the gas-phase dissociative ionization e⁻ + MoS2 → MoS⁺ + S + 2 e⁻
functional: r2SCAN-D4//ωB97X-D3(BJ)
remark: not checked against measurements
thermochemical onset at 0 K: 12.22 eV

Br⁺ fragment ion production via e⁻ + MoClBr3 → MoClBr2 + Br⁺ + 2e⁻ in the gas phase
functional: PBE0-D3(BJ)//ωB97X-D3(BJ)
remark: not checked against measurements
thermochemical onset at 0 K: 14.63 eV

gas-phase dissociative ionization e⁻ + MeCN → CMe + N⁺ + 2 e⁻, parent molecule: acetonitrile
functional: ωB97M-V//ωB97X-D3(BJ)
thermochemical onset at 0 K: 23.74 eV

gas-phase negative ion formation via e⁻ + HfOCl → HfO + Cl⁻
functional: CCSD(T)//ωB97X-D3(BJ)
remark: not checked against measurements
thermochemical onset at 0 K: 0.60 eV

gas-phase ion-pair formation e⁻ + SiF(NMe2)2 → SiF(NMe2)⁺ + NMe2⁻ + e⁻
functional: ωB97M-V//ωB97X-D3(BJ)
remark: not checked against measurements
thermochemical onset at 0 K: 10.21 eV

gas-phase dissociative ionization e⁻ + SiCl3(OPh) → SiCl3 + OPh⁺ + 2 e⁻
functional: B2GP-PLYP-D3(BJ)//ωB97X-D3(BJ)
remark: not checked against measurements
thermochemical onset at 0 K: 12.77 eV

process e⁻ + SnCl(NH2)3 → SnCl(NH2)2 + NH2⁻ (dissociative attachment, gas phase)
functional: CCSD(T)//ωB97X-D3(BJ)
remark: not checked against measurements
thermochemical onset at 0 K: 2.44 eV

gas-phase dissociative electron attachment e⁻ + BCl2(StBu) → BCl(StBu)⁻ + Cl
functional: r2SCAN-D4//ωB97X-D3(BJ)
remark: not checked against measurements
thermochemical onset at 0 K: 3.96 eV